Simulation summary

| crystal | space group | system | method | remark | result | observed |
|---|---|---|---|---|---|---|
| PtTa2 | P4/nmm | - | r2SCAN | - | area-averaged γ of the equilibrium crystal shape (ECS) 2.39 J/m^2; Wulff area ratio A_{hkl}/A_total for the dominant form 23 %; flatness of the Wulff construction 1.12; elongation of the Wulff shape 1; sphericity of the Wulff shape 0.93; 5 nm particle formation energy -0.141 eV/atom | - |
| Na2La7 | P-3m1 | face: (0 0 1) | r2SCAN+rVV10 | - | area-averaged γ of the equilibrium crystal shape (ECS) 0.44 J/m^2; Wulff area ratio A_{hkl}/A_total for the dominant form 59 %; flatness of the Wulff construction 3.12; elongation of the Wulff shape 1; sphericity of the Wulff shape 0.73; 5 nm particle formation energy 0.184 eV/atom | - |
| Cu2Ir3Sb3Sc2Sn2Zr3 | Imm2 | - | r2SCANh | - | ΔH_f -1.0 eV/atom | - |
| MgZnAlO2(BO3) | P2/m | (010) surface | r2SCAN | may be polar | surface energy per unit area 1.8 J/m^2 | - |
| Be5Ge2N10Si3 | C222 | - | TASK | - | theoretical difference between the minimum direct gap and the fundamental gap with the TASK functional 0.00 eV | - |
| (211) Ag6Al2Mg surface | Immm | - | r2SCAN | - | workfunction 4.3 eV | - |
| Ni6Sb2Zn5 | R-3m | - | r2SCAN | - | cell volume per atom 15 Å3/atom | - |
| Br3CdGa | Pnma | - | r2SCAN+rVV10 | - | theoretical energy band gap 2.8 eV | - |
| Al6B28Mn7 | P6/m | - | r2SCAN | - | cell volume per atom 9 Å3/atom | - |
| (112) AlFeRuV surface | P4/nmm | no spin | r2SCAN | - | surface energy per unit area 3.0 J/m^2 | - |
| CaMg7ScSn | Amm2 | - | r2SCAN | - | theoretical energy band gap 0.0 eV | - |
| AsSe3Tl3 | R3m | - | G0W0 with spin-orbit coupling | - | theoretical energy band gap 1.3 eV | band gap = 1.3 eV |
| (021) C49 Si2Zr surface | - | slab: large | r2SCAN | - | H adsorption energy (r2SCAN) -0.63 eV | - |
| As2O7Zn2 | C2/c | - | r2SCAN | - | B_0 71 GPa | - |
| spinel-type Li2MoO4 | - | - | r2SCAN+U+rVV10 | - | B_0 77 GPa | - |
| Ag2NbO6Ru | C2 | - | r2SCAN | - | density 6.20 g/cm3; ΔE vs. competing phases 65 meV atom⁻¹; energy of cohesion 4.93 eV/atom | - |